When ZrTi2Ni4As4 (Pm, #6) is calculated with DFT (r2SCAN), the cell volume per atom is 15.0 Å^3/atom. When Mg6GaSn2 (Immm, #71) is calculated with DFT (r2SCAN), the mean Mg Bader volume is 8.3 Å³, the mean Ga Bader volume is 53.8 Å³ and the mean Sn Bader volume is 59.0 Å³. When La2Pd4AuSb3 (P-4m2, #115) is calculated with DFT (r2SCAN), the reflectance at 450 nm is 40 %, the reflectance at 550 nm is 47 %, the reflectance at 633 nm is 46 % and the reflectance at 650 nm is 46 %. When Ni5PtSn2 (I4/mmm, #139) is calculated with DFT (r2SCAN), the bandgap calculated with spin–orbit coupling (SOC) is 0.00 eV. We ran DFT (r2SCAN) on Hf2Ti4Sn3C3 (C2/c, #15) and found that its electric field gradient V_zz at Hf is 8.31 ×10²¹ V/m², its quadrupole asymmetry parameter for hafnium is 0.16, its magnitude of C_Q(Hf) is 678 MHz and its highest zero-field quadrupole resonance frequency of the Hf nuclei is 145 MHz. We ran hybrid DFT (HSE06) on Li3PbF7 (Cm, #8) and found that its calculated smallest direct gap is 5.11 eV, its bandgap calculated with spin–orbit coupling (SOC) is 4.92 eV and its calculated spin-orbit-corrected direct band-gap energy is 5.14 eV. When MnPd4Zn (C2/m, #12) is calculated with DFT (r2SCAN), the Pd–Zn nearest-neighbor distance is 2.60 angstrom and the Mn–Pd nearest-neighbor distance is 2.63 angstrom. When Pu3Cl7F (Cm, #8) is calculated with r²SCAN+rVV10, the net spin moment is 1.45 μB/atom.